Calculated properties

Task: estimate the HSE06 result for Ca2O2Cl2 (C2/m, #12).
Answer: calculated minimum vertical gap between the valence and conduction bands 5.76 eV

Q: What does r²SCAN give for MgSi3C2N2 (Pmn21)?
A: The E_f is -0.72 eV per atom.

Q: What does r²SCAN with the gap of HSE06, with independent particles give for TlSbO2 (Pbcm, #57) (gap: HSE06)?
A: The thickness for OD 3 at 193 nm is 84 nm, the film refractive index at 193 nm is 1.72 and the Im(ñ) of the film at 193 nm is 1.28.

Task: estimate the AMSET (on r²SCAN+U's bands) result for AuCoO2 (R-3m, #166) (wavelength: 500, thickness: 600, diameter: 10, bias: 0.5, gap: HSE06, bands: semilocal).
Answer: electron mobility (μe) in the PD 305.1 cm²/(V s) and μp in the photodiode 383.2 cm²/(V s)